We ran GGA-PBEsol on Fe7Ga4Al20 (Pm-3, #200) and found that its bulk modulus is 131 GPa.

When NaInTe2 (I-42d, #122) is calculated with r²SCAN, the bulk modulus is 21 GPa.

When Cd2Si3Se7S (Cm) is calculated with r²SCAN, the bulk modulus is 19 GPa.

We ran r²SCAN on La12TiV13O42 (P1) and found that its bulk modulus is 187 GPa.

We ran r²SCAN on CsB3Se5 (P21/c, #14) and found that its bulk modulus is 28 GPa.

We ran r²SCAN on LaMg2NbN4 (I-42m, #121) and found that its bulk modulus is 118 GPa.

When Na8Cu4Ti3SnO16 (P-1) is calculated with r2SCAN+U, the bulk modulus is 111 GPa.

When Ta7Ir6B8 (P6/m) is calculated with r²SCAN, the bulk modulus is 323 GPa.

We ran r²SCAN on W4FeB4 (Immm, #71) and found that its bulk modulus is 320 GPa.

We ran r²SCAN on Rh3Zn2Al (P-3m1, #164) and found that its bulk modulus is 204 GPa.

When Hf4Be2GeSiTe2 (Pmm2) is calculated with r2SCAN+rVV10, the bulk modulus is 127 GPa.

We ran r2SCAN+rVV10 on TmMgAgAs2 (P3m1) and found that its bulk modulus is 80 GPa.

We ran r²SCAN on Cu2SnS4 (R-3m) and found that its bulk modulus is 78 GPa.

We ran r²SCAN on TaMn (Pm-3m, #221) and found that its bulk modulus is 254 GPa.

When Ag2MgSiTe4 (I-4, #82) is calculated with r²SCAN, the bulk modulus is 43 GPa.

We ran r2SCAN+rVV10 on YAlSe2S (Pnma, #62) and found that its bulk modulus is 84 GPa.